formula & case & functional & remark & result \\
\hline
amorphous SiO$_{2}$ slab bearing 4.1 OH per square nanometer of surface & band of the Si-O stretch of O bonded to Hf and Si (mixed with the bend of OH bonded to Hf and Si; motion of the slab's own bonds; the lower in wavenumber of 2 such; one mode per cell) at the reacting site before the step O-H* + (O)2HfCl2* → (O)3HfCl* + HCl (earlier: HfCl4 binds at O-H and loses Cl as HCl, then the grafted group loses Cl as HCl to another O-H), computational cell 1.5 nm² in area & rev-vdW-DF2 & one small patch, and a learned potential made the glass & mean length of the bonds involved in the stretch 1.616 Å \\
hydroxyl-terminated α-Al$_{2}$O$_{3}$(0001) (15.3 μ-OH/nm²) & band of the Hf-Cl stretch of Cl bonded to Hf (one mode per cell) at the reacting site after the step O-H* + O-HfCl3* → (O)2HfCl2* + HCl (earlier: HfCl4 binds at O-H and loses Cl as HCl), computational cell 1.4 nm² in area & PBEsol & the product may have lower forms & mean length of the bonds involved in the stretch 2.393 Å \\
clean (2 × 1) Si(001) surface & band of the Si-H stretch of SiH bonded to two Cl and Ge (one mode per cell) at the reacting site after the step SiH2Cl2(g) → SiHCl2* + H* (at neighbouring atoms of two dimers in one row (bare Ge and bare Ge)), computational cell 2.4 nm² in area & PBEsol & the product may have lower forms & mean length of the bonds involved in the stretch 1.494 Å \\
NH$_{2}$/NH-terminated β-Si$_{3}$N$_{4}$(0001) (6.0 NH$_{2}$ nm⁻², 6.0 NH nm⁻²) & band of the symmetric Si-N stretch of NH bonded to two Si (mixed with the rock of CH3 bonded to Si; symmetric Si-C stretch of CH3 bonded to Si; one mode per cell) at the reacting site after the step N-H* + SiMe2(NMe2)2 → N-SiMe2(NMe2)* + HNMe2, computational cell 1.5 nm² in area & rev-vdW-DF2 & the product may have lower forms & mean length of the bonds involved in the stretch 1.731 Å \\
bare ruthenium (0001) substrate & band of the O-H stretch of OH bonded to three Ru (one mode per cell) at the reacting site after the step H2O → OH* + H* (H2O dissociates at a bond to H), computational cell 1.0 nm² in area & PBEsol & the product may have lower forms & mean length of the bonds involved in the stretch 0.974 Å \\
otherwise H-covered Ge(110) & band of the Ge-H stretch of GeH bonded to three Ge (one mode per cell) at the reacting site before the step GeH4(g) → GeH3* + H* (at two bonded surface atoms (bare Ge and bare Ge)), 1.4 nm² cell & PBEsol & - & mean length of the bonds involved in the stretch 1.558 Å \\
bare molybdenum (110) substrate & band of the antisymmetric Mo-N stretch of NH2 bonded to two Mo (one mode per cell) at the reacting site after the step NH3 → NH2* + H* (NH3 dissociates at a bond to H), computational cell 1.1 nm² in area & rev-vdW-DF2 & the product may have lower forms & mean length of the bonds involved in the stretch 2.173 Å \\
hydroxylated bixbyite In$_{2}$O$_{3}$(111) surface with 3.4 bridging OH/nm² & band of the O-H stretch of OH bonded to two In (one mode per cell) at the reacting site before the step O-H* + SiMe3(NMe2) → O-SiMe3* + HNMe2, computational cell 1.8 nm² in area & PBEsol & - & mean length of the bonds involved in the stretch 0.973 Å \\
hydroxylated ($\bar{1}$11)-oriented monoclinic HfO$_{2}$ surface with 2.3 × 10¹⁴ terminal and 2.3 × 10¹⁴ bridging OH per cm² & band of the O-H stretch of hydrogen-bonded OH bonded to two Hf (one mode per cell) at the reacting site before the step OH* + aniline → NHPh* + H2O, computational cell 1.3 nm² in area & PBEsol & - & mean length of the bonds involved in the stretch 1.030 Å \\
(2×1)-reconstructed Si$_{0.5}$Ge$_{0.5}$(100) surface with each dimer atom capped by a single H & band of the antisymmetric N-C stretch of CH3 bonded to N (mixed with the skeletal bend at Hf bonded to three N and Si; rock of CH3 bonded to N; 3 modes per cell) at the reacting site after the step Si-H* + Hf(NMe2)4 → Si-Hf(NMe2)3* + HNMe2, computational cell 1.2 nm² in area & PBEsol & one random arrangement of the alloy; the product may have lower forms & mean length of the bonds involved in the stretch 1.443 Å \\
AlN(10$\bar{1}$0) slab with a single H adsorbed on every top-layer N and a single NH$_{2}$ on every top-layer Al & band of the symmetric Si-C stretch of CH3 bonded to Si (mixed with the wag of NH2 bonded to Al; one mode per cell) at the reacting site after the step N-H* + SiMe3(NMe2) → N-SiMe3* + HNMe2, computational cell 0.9 nm² in area & r2SCAN+rVV10 & the product may have lower forms & mean length of the bonds involved in the stretch 1.879 Å; Cartesian spring constant between the bonded atoms along the internuclear axis 14.0 eV/Å² \\
diamond(111), with one H on each top C atom & band of the symmetric Mo-O stretch of O bonded to Mo (one mode per cell) at the reacting site after the step C-H* + MoO2Cl2 → C-MoO2Cl* + HCl, 0.9 nm² cell & r2SCAN+rVV10 & the product may have lower forms & mean length of the bonds involved in the stretch 1.684 Å; Cartesian spring constant between the bonded atoms along the internuclear axis 49.3 eV/Å² \\
hydrogen-terminated Si-face 4H-SiC(0001) surface (one H on each surface Si) & band of the Si-H stretch of SiH bonded to three C (5 modes per cell) at the reacting site before the step Si-H* + HfCl4 → Si-HfCl3* + HCl, computational cell 1.0 nm² in area & rev-vdW-DF2 & - & mean length of the bonds involved in the stretch 1.502 Å \\